When Sm(OH)2Br (space group P21/m) is calculated with HSE06+D3, the ρ is 5.80 g/cm³ and the decomposition energy (negative if stable) is -46 meV per atom. When MgO2 (space group Pa-3) (temperature: 300) is calculated with Boltzmann equation in PBEsol, the average phonon thermal conductivity at 300 K from Boltzmann transport with the PBEsol functional is 35.27 W/m·K, the lowest directional κL at 300 K from the PBEsol phonon Boltzmann transport equation is 35.27 W/m·K, the lattice thermal conductivity anisotropy κ_max/κ_min at 300 K (PBEsol, BTE) is 1.00, the PBEsol-BTE average phonon linewidth normalized by frequency at 300 K is 0.91 % and the ratio of off-diagonal to total phonon thermal conductivity at 300 K in a PBEsol BTE calculation is 2.51 %. We ran r2SCANh on NaAgGa2O4 (space group P-3m1) and found that its theoretical energy band gap is 2.71 eV. When CsReO4 (space group I4_1/a) is calculated with an optimally tuned hybrid (PBE-based, with a spin-orbit correction), the theoretical band gap indirectness (E_dir − Eg) from the optimally tuned hybrid is 0.00 eV. When CdGa5O8 (space group F-43m) is calculated with r2SCAN, for the best-conducting or the mean polarisation, the interband onset energy (interband ε₂ = 1, best-conducting or average polarisation) is 1.04 eV and the energy of the first plasmon for the polarisation of highest conductivity or averaged over polarisations is 1.04 eV. We ran r2SCAN+rVV10 on La2InGe2 (space group P4/mbm) and found that its E_form is -0.88 eV/atom. When the (110) surface plane of Na13Cd2 (space group P-1) is calculated with r2SCAN+rVV10, the workfunction is 2.85 eV. We ran rev-vdW-DF2 on NaCl·H2O (space group Pmma) and found that its volume per atom is 14.2 Å3/atom.